Q: What does MACE-MPA-0 (machine-learned potential) give for WAl5 (space group R32, No. 155)?
A: The formation energy is -0.16 eV/atom.

Q: What does DFT (r2SCAN) give for RbAg2RhF6 (space group R-3) (-0.8% biaxial strain in the (11-20) plane)?
A: The calculated band gap is 2.12 eV.

Task: estimate the hybrid DFT (HSE06) result for Cs3TaTe2Po2 (space group Fmm2, No. 42).
Answer: formation energy -0.84 eV/atom

Task: estimate the DFT (PBEsol) result for In6AlSb7 (space group R3m, No. 160).
Answer: elastic constant C44 19.03 GPa, Poisson's ratio (Hill average) 0.291, Vickers hardness (empirical estimate) 3.227 GPa, longitudinal speed of sound in a polycrystal 3.628 km/s, transverse speed of sound in a polycrystal 1.971 km/s and elastic Debye temperature 202.5 K

Task: estimate the DFT (PBEsol) result for ZrPtGe2 (space group P4/nmm).
Answer: elastic constant C33 208.5 GPa, elastic constant C44 87.15 GPa, Poisson's ratio (Hill average) 0.268, longitudinal speed of sound in a polycrystal 4.852 km/s, transverse speed of sound in a polycrystal 2.733 km/s and elastic Debye temperature 352.3 K

Q: What does DFT (r2SCAN) give for InGa3P2Bi2 (space group Amm2)?
A: The volume is 27.1 Å³/atom.

Task: estimate the DFT (PBEsol) result for FrPbF3 (space group R3c).
Answer: static dielectric constant 18.2

Q: What does hybrid DFT (HSE06) give for ScHfV2P2 (space group I4mm, No. 107)?
A: The volume is 14.9 Å³/atom.

Task: estimate the LAK result for ordered In0.5Al0.5N (space group P3m1, No. 156) (uniaxially strained by +1% along [0001]).
Answer: mean electron effective mass 0.19 m_e

Q: What does hybrid DFT (HSE06) give for Sr2PtZn (space group P4/mmm)?
A: The calculated band gap is 0.00 eV.

Task: estimate the DFT (r2SCAN) result for Sc3SbS3 (space group Cm, No. 8).
Answer: calculated band gap 1.21 eV

Task: estimate the DFT (r2SCAN) result for W3Ti (space group Fm-3m) (on the lattice of W3Mo) (remark: doubtful).
Answer: density of states within about 0.2 eV of the Fermi level 0.781 states/eV per atom

Task: estimate the hybrid DFT (HSE06) result for TiPtAg (space group I4mm, No. 107) (at the lattice parameters of TiNiAg).
Answer: density of states within about 0.2 eV of the Fermi level 0.285 states/eV per atom and mean Fermi velocity 5.698 10⁵ m/s

Task: estimate the DFT (PBEsol) result for LiVO3 (space group Cm, No. 8) (remark: doubtful).
Answer: mean electron effective mass 1.95 m_e

Q: What does r2SCAN+rVV10 give for TiMnTe4 (space group P-3m1, No. 164) (under 1 GPa)?
A: The volume is 26.3 Å³/atom.

Task: estimate the DFT (PBEsol) result for NbAs (space group P4/nmm, No. 129) (at the lattice parameters of HfAs).
Answer: mean distance to the nearest neighbour 2.720 Å and mean distance from the Nb site to its 6 nearest neighbours 2.754 Å

Q: What does rVV10 give for MoSnS2Se2 (space group P-6m2) (remark: doubtful: it relaxed to a cell whose proportions differ from the given one's by over 8%; without LO-TO splitting)?
A: The highest zone-center phonon frequency is 407 cm-1.

Q: What does HISS give for NbV2Mo3 (space group C2/m, No. 12)?
A: The volume is 14.9 Å³/atom.

Task: estimate the vdW-DF3-opt1 result for YScIn2N4 (space group P4/mmm, No. 123).
Answer: formation energy -0.94 eV/atom

Task: estimate the DFT (r2SCAN) result for CaV2O4 (space group Fd-3m, No. 227) (remark: doubtful: the run may have ended in a false, metastable or unconverged electronic or spin state).
Answer: lowest optical phonon at the zone centre (negative if imaginary) -1107 cm⁻¹

Task: estimate the Tersoff (force field) result for hexagonal-diamond Ge (uniaxially strained by -2% along [1-100]).
Answer: lowest optical phonon at the zone centre (negative if imaginary) 111.7 cm⁻¹

Q: What does hybrid DFT (HSE06) give for LaAu2Al (space group R-3m, No. 166)?
A: The calculated band gap is 0.00 eV.

Q: What does r2SCAN+rVV10 give for Nb3Co4Zn (space group R-3m)?
A: The volume is 13.7 Å³/atom.

Task: estimate the DFT (PBEsol) result for Cd2Sn2AsBiSb2 (space group C2, No. 5).
Answer: bulk modulus 42 GPa